First-principles data

K₄Cr₃Br₇F₆ in P6̄; r²SCAN+U; magnetic moment: 0.0 μB/atom
RuOF3 in Cc; DFT-r2SCAN; theoretical density: 4.39 g cm⁻³; energy relative to competing phases: 111 meV/atom; E_coh per atom: 3.95 eV/atom
CsLiS in Cmce; DFT-HSE06; calculated min. direct gap: 3.86 eV
KAuO2 in Cmcm; DD-r²SCANH with spin-orbit coupling; bandgap difference (lowest direct − fundamental, DD-r2SCANH): 0.50 eV